niobium(IV) carbide in F-43m by r²SCAN -> crystallographic density Dx 6.175 g/cc, mean NN distance 2.093 Å, cell parameter a 4.832 Å, minimum distance from Nb to any other atom 2.093 Å [observed: NbC (Fm-3m): density 7.8 g/cm³ (298 K)]
TaNi7 in P-6m2 by GGA-PBEsol -> crystallographic density Dx 11.01 g/cc, mean NN distance 2.469 Å, cell parameter a 5.033 Å, c-axis lattice parameter 4.068 Å, mean Ta-site bond distance (CN = 12) 2.523 Å